AgCuInS4Tl (I-4) / r²SCAN / density 5.498 g/cm³ / mean distance to the nearest neighbour 2.386 Å / lattice constant a 5.758 Å / lattice constant c 11.27 Å / mean distance from the S site to its 4 nearest neighbours 2.481 Å